Formula & Symmetry & Theory & Smallest principal plasma frequency [eV] & Maximum plasma frequency over all directions [eV] & Intraband plasma frequency for a-axis polarisation [eV] & Plasma frequency for light polarized along b [eV] & Unscreened plasma frequency along c [eV] & Root-mean-square band velocity at E$_{F}$ [10⁵ m/s] \\
\hline
CuAl2-type iron distannide & - & r²SCAN & 2.51 & 2.92 & 2.92 & 2.92 & 2.51 & 5.68 \\
Ti$_{2}$TlC & No. 194 & r²SCAN & 1.69 & 4.19 & 4.19 & 4.19 & 1.69 & 5.17 \\